Simulation summary

[a mean-field microkinetic model on rev-vdW-DF2 (worse than guessing on published processes)] thermal ALD of Rh on Rh(100) using Rh(hfac)(CO)2 followed by B2H6, doses: 10 Pa for 2 s then 100 Pa for 10 s, with 5 s purges, hfac: hexafluoroacetylacetonate (remark: this model missed its lab check; the model has no sink for the precursor's carbon, so any that stays limits growth; saturation is unsure, as dense layers rebuild the surface; no growth of Rh, with solid B6O favoured; that may be false, as this functional puts deposition too far uphill): net number of Rh atoms deposited per unit area per cycle at 100 °C = 0.0059 atoms/nm²